Compound & Space group & Case & Functional & Remark & Result \\
\hline
Ga$_{3}$P$_{2}$As & P3m1, trigonal & - & GFN1-xTB (tight binding) & - & lowest Γ-point phonon frequency excluding acoustic modes (imaginary reported as negative) 53.67 cm^-1 \\
In$_{3}$Al$_{3}$N$_{2}$Sb$_{4}$ & P3m1, trigonal & - & MACE-MPA-0 (machine-learned potential) & - & lowest Γ-point phonon frequency excluding acoustic modes (imaginary reported as negative) -54.89 cm^-1 \\
NiW$_{3}$ & Fm$\bar{3}$m, cubic & - & MACE-MPA-0 (machine-learned potential) & - & lowest Γ-point phonon frequency excluding acoustic modes (imaginary reported as negative) 99.53 cm^-1 \\
TiAlB$_{4}$ & Pmmm, orthorhombic & - & PET-OMat-S (machine-learned potential) & - & lowest Γ-point phonon frequency excluding acoustic modes (imaginary reported as negative) 223.0 cm^-1 \\
GaAlNP & P3m1 & +2% biaxial strain in the (0001) plane & PET-OMAD-S+D3(BJ) (machine-learned potential) & - & lowest Γ-point phonon frequency excluding acoustic modes (imaginary reported as negative) 113.4 cm^-1 \\
In$_{3}$GaN$_{3}$As & P3m1, trigonal & +1.5% shear strain between [0001] and [11-20] & GFN1-xTB (tight binding) & - & lowest Γ-point phonon frequency excluding acoustic modes (imaginary reported as negative) 23.32 cm^-1 \\
1T-PtSe$_{2}$ & - & - & optB88-vdW & - & lowest Γ-point phonon frequency excluding acoustic modes (imaginary reported as negative) 162.3 cm^-1 \\
NiSe & P42/mmc & +3% uniaxial strain along [001] & PET-OMat-S (machine-learned potential) & - & lowest Γ-point phonon frequency excluding acoustic modes (imaginary reported as negative) 122.8 cm^-1 \\
3R-WS$_{2}$ & - & - & GFN1-xTB (tight binding) & - & lowest Γ-point phonon frequency excluding acoustic modes (imaginary reported as negative) 309.8 cm^-1 \\
CuAu-ordered GaAlAs$_{2}$ & P$\bar{4}$m2, tetragonal & +2% uniaxial strain along [001], other dimensions held & GFN1-xTB (tight binding) & - & lowest Γ-point phonon frequency excluding acoustic modes (imaginary reported as negative) 60.21 cm^-1 \\
rock-salt LaSb & Fm-3m & +1.5% biaxial strain in the (001) plane, other dimensions held & PET-OMat-S (machine-learned potential) & - & lowest Γ-point phonon frequency excluding acoustic modes (imaginary reported as negative) 95.06 cm^-1 \\
NaGa4 & I4/mmm & -1.2% biaxial strain in the (001) plane & MACE-MPA-0 (machine-learned potential) & - & lowest Γ-point phonon frequency excluding acoustic modes (imaginary reported as negative) 41.51 cm^-1 \\
Ga$_{5}$Al$_{3}$N$_{3}$As$_{5}$ & P3m1, trigonal & - & PET-OMAD-S (machine-learned potential) & - & lowest Γ-point phonon frequency excluding acoustic modes (imaginary reported as negative) 33.01 cm^-1 \\
rock-salt YSe & - & +2.4% biaxial strain in the (001) plane & MACE-MPA-0 (machine-learned potential) & - & lowest Γ-point phonon frequency excluding acoustic modes (imaginary reported as negative) 145.0 cm^-1 \\
Na8GaNbO8 & C2/m & - & SevenNet-l3i5 (machine-learned potential) & - & lowest Γ-point phonon frequency excluding acoustic modes (imaginary reported as negative) -116.0 cm^-1 \\
NbSe$_{2}$ & - & two-dimensional (2D) nanosheet, +1.2% biaxial strain in its plane & r²SCAN & - & lowest Γ-point phonon frequency excluding acoustic modes (imaginary reported as negative) 126.1 cm^-1 \\
A15 Cr$_{3}$Ir & - & - & GGA-PBE & doubtful & lowest Γ-point phonon frequency excluding acoustic modes (imaginary reported as negative) 94.79 cm^-1 \\
NbMnFe$_{4}$ & P6$_{3}$mc, hexagonal & - & SevenNet-0 (machine-learned potential) & - & lowest Γ-point phonon frequency excluding acoustic modes (imaginary reported as negative) 81.01 cm^-1 \\
CdHg$_{3}$S$_{3}$Te & Pmm2, orthorhombic & - & PET-OMat-S (machine-learned potential) & - & lowest Γ-point phonon frequency excluding acoustic modes (imaginary reported as negative) -112.8 cm^-1 \\
Ge$_{2}$SSe & - & two-dimensional (2D) nanosheet & GGA-PBEsol & - & lowest Γ-point phonon frequency excluding acoustic modes (imaginary reported as negative) 74.09 cm^-1 \\
BaNbPt$_{4}$ & F$\bar{4}$3m, cubic & - & PET-OMat-S (machine-learned potential) & - & lowest Γ-point phonon frequency excluding acoustic modes (imaginary reported as negative) -71.01 cm^-1 \\
marcasite-type RuSb$_{2}$ & - & -1.5% biaxial strain in the (100) plane & GGA-PBEsol & - & lowest Γ-point phonon frequency excluding acoustic modes (imaginary reported as negative) 86.53 cm^-1 \\
h-BN & - & +1.5% biaxial strain in the (0001) plane & rev-vdW-DF2 & - & lowest Γ-point phonon frequency excluding acoustic modes (imaginary reported as negative) 39.42 cm^-1 \\
Na$_{4}$Mg$_{2}$SeS$_{3}$ & Fmm2, orthorhombic & +4.5% uniaxial strain along [010], other dimensions held & GGA-PBEsol & - & lowest Γ-point phonon frequency excluding acoustic modes (imaginary reported as negative) 79.91 cm^-1; one-third of the trace of the high-frequency dielectric tensor 3.604; long-wavelength refractive index n$_{∞}$ averaged over polarisation directions 1.898 \\